First-principles data

face-centered cubic Zr(0 0 1) surface, 9.1 Å film
functional: LDA
remark: doubtful: it includes the strain energy of another functional's geometry
surface energy: 1.63 J m-2
experiment: Zr (α (hcp), P63/mmc): mean surface energy = 1.9 J/m²

orthorhombic TiPdSi₂(1 0 0) surface (Pmn2₁), 9.8 Å film
functional: PBE
mean density of states in a window of roughly ±0.2 eV centred on E_F: 0.459 states/eV per atom

cubic Co₃NiFe₈ (Pm-3m), neutral iron on the cobalt site (FeCo), 24-atom cell, from the pure elements
functional: PBEsol
E_f: 0.50 eV

orthorhombic PdPtPb₈ (C222)
functional: PBE
remark: doubtful: it includes the strain energy of another functional's geometry
energy of mixing ΔE_mix (reference states: PtPb₄ and PdPb₄, both in space group Ccce): 0.374 meV atom⁻¹

trigonal Al₃PAs₂(11-20) surface (P3m1), 9.9 Å film
functional: r2SCAN+D3(BJ)
ionization potential (IP): 5.71 eV

phenacite-type Ge₃N₄(0001) surface, 4.6 Å film
functional: PET-OMAD-S (machine-learned potential)
surface energy: 2.17 J m-2

In5AlP6 (P-4m2), Cd substituting for Al, 1 in 4
functional: PBEsol
cell length a: 4.114 Å
lattice parameter c: 17.50 Å
mean dopant-site bond length (CN = 4): 2.534 Å
relative change in volume per atom: 0.783 %

ZrSiTe (P4/nmm)
functional: PBE
theoretical band gap: 0.00 eV

Zr2TiNb3 (P-6m2)
functional: PBEsol
mean atomic volume: 18.8 Å³ per atom

orthorhombic LiBiI₄ (Imma)
functional: LDA
remark: doubtful
hole effective mass (harmonic mean over directions): 1.135 mₑ

tetragonal LaYV₂O₈ (I-4m2)
functional: PET-OMat-S+D3(BJ) (machine-learned potential)
bulk modulus: 120 GPa

ScTaC2 (R-3m), (11-20) surface, 4.8 Å film
functional: PBEsol
work function: 3.95 eV

trigonal TiSSe (P3m1)
functional: PBE+D3(BJ)
cell length a: 3.417 Å
lattice parameter c: 5.723 Å
density: 4.559 g/cm^3
average nearest-neighbour interatomic distance: 2.451 Å
average interlayer spacing: 5.723 Å

tetragonal ordered Ge₀.₅Si₂.₅N₄ (I-4), sulfur-on-nitrogen substitution (SN) (next to 1 Ge and 2 Si), 1 in 16
functional: MACE-MPA-0 (machine-learned potential)
energy of substitution: 3.01 eV

MnP-type NiSi(0 0 1) surface, 8.3 Å film
functional: PBEsol
mean density of states in a window of roughly ±0.2 eV centred on E_F: 0.433 states/eV per atom

rhombohedral AuAg₃(11-20) surface (R-3m), 5.7 Å film
functional: PBEsol
surface energy: 1.19 J m-2

Sr2TiFeO6 (P4/mmm), Sn substituting for Ti, 1 in 4
functional: PBEsol
energy of substitution: 5.16 eV

CaMg5Te6 (Cm)
functional: PET-OMat-S+D3(BJ) (machine-learned potential)
E_form: -0.89 eV/atom

trigonal ordered Cd₀.₅Zn₀.₅S(11-20) surface (P3m1), 7.9 Å film
functional: PBEsol
theoretical band gap: 2.15 eV

α-cristobalite-like CO₂ (P4₁2₁2), antimony-on-carbon substitution (SbC), 25% Sb
functional: r²SCAN
net μ_spin per cell: 1 μ_B
largest local spin magnetic moment μ_spin: 0.238 μ_B

monoclinic In₂Al₂BAs₅(0 1 0) surface (Cm), 6.0 Å film
functional: LDA
electron affinity (EA): 4.89 eV

Sc2InGaO6 (R3), neutral Sc vacancy (site 1 of 2), 40-atom cell
functional: r²SCAN
avg. 1NN radial relaxation around the defect (+ outward, − inward): 0.181 Å
largest displacement of a host atom: 0.260 Å

trigonal ordered Mg₀.₂₅Zn₀.₇₅O(11-20) surface (P3m1), 6.5 Å film
functional: PBEsol
average nearest-neighbour interatomic distance: 1.904 Å
height difference between the highest and lowest nuclei in the film: 4.950 Å
smallest interatomic separation: 1.855 Å

tetragonal Fe₃Co₂Ni(1 1 0) surface (P4/mmm), 4.0 Å film
functional: PBEsol
magnetization M: 2.10 μB/atom